deposition of NiSi(s) from Ni(PF3)4(g) and 1/3 Si3H8(g), releasing 4 PF3(g) and 4/3 H2(g)
functional: optB88-vdW//rev-vdW-DF2
remark: this method missed its lab check, putting depositions too far uphill
reaction free energy with each gas at 1 bar (200 °C): -2.25 eV
reaction free energy with each gas at 1 bar (300 °C): -2.82 eV
reaction free energy with each gas at 1 bar (400 °C): -3.38 eV